With MS2, we obtain for the (100) facet of beryllium arsenide (BeAs$_2$) in P2$_1$/c, no. 14 (film thickness 8.4 Å) (remark: doubtful: it includes the strain energy of another functional's geometry) a surface energy σ of 0.59 J/m^2.
With SCAN+rVV10, we obtain for orthorhombic CaGeO$_3$ perovskite a calculated largest gap near E$_F$ of 2.756 eV and a calculated HOMO-LUMO gap of 2.756 eV.
With PBEsol, we obtain for a Sb-for-P substitution ($\mathrm{Sb_{P}}$) (site 5 of 6) in TaNb$_3$AsP$_3$ in Cm, no. 8 (on 1 of 12 sublattice sites) (remark: doubtful: it relaxed to a cell whose proportions differ from the given one's by over 8%) an electronic DOS in a window of about ±0.4 eV centered on the Fermi energy of 0.254 states/eV per atom.
Calculations on the (110) facet of Ta$_4$Nb$_5$Rh intermetallic in P4/mmm, no. 123 (film thickness 9.2 Å) with r2SCAN yield a surface energy σ of 2.39 J/m^2.
Calculations on cobalt telluride (CoTe) in P4/nmm, no. 129 with r²SCAN+rVV10 yield a calculated bandgap energy of 0.00 eV.
Calculations on La$_2$YIn$_3$SeS$_5$ in Cm, no. 8 with SOGGA (remark: doubtful: it includes the strain energy of another functional's geometry) yield an energy relative to the composition-weighted average of La$_2$YIn$_3$S$_6$ and La$_2$YIn$_3$Se$_6$ in their C2/m forms of -1.618 meV atom⁻¹.
With r2SCAN, we obtain for Hf substituting for Mo (site 2 of 2) in WMo4Rh5 in P4/mmm (12.5% Hf) an a of 2.749 Å, a lattice parameter c of 19.50 Å, a mean dopant-site bond length (CN = 12) of 2.796 Å and a relative change in mean atomic volume of 1.500 %.
Calculations on Ni substituting for Pt (site 1 of 2) in Co5Pt2Pd in R3m (25% Ni) with rMS-RPBEl yield an electronic DOS in a window of about ±0.4 eV centered on the Fermi energy of 0.971 states/eV per atom, an electron spin polarization in an energy window around E$_F$ of -66.77 %, a M$_{tot}$ per cell of 20.67 μB and a maximum site-projected spin moment of 1.985 μB.
With r²SCAN+D3(BJ), we obtain for the (101) surface of YbPb in P4/mmm (11.0 Å film) an electronic DOS in a window of about ±0.2 eV centered on the Fermi energy of 0.472 states/eV per atom.
With SevenNet-0 (machine-learned potential), we obtain for Ta$_3$Ni$_2$ intermetallic in I4/mmm, no. 139 (remark: without LO-TO splitting) a highest Γ-point phonon frequency of 198 cm-1.
With PBEsol, we obtain for an Y-for-Mo substitution ($\mathrm{Y_{Mo}}$) (site 2 of 2) in β′-MoO$_3$ (on 1 of 8 sublattice sites) (remark: doubtful) a M$_{tot}$ per cell of 3 μB.
With r2SCAN, we obtain for a (11$\bar{2}$0)-oriented film of rubidium chromium vanadium chloride (RbCrVCl$_6$) (approximately 9 Å thick, with Br on the outermost Cl sites) an ionization potential (IP) of 5.49 eV.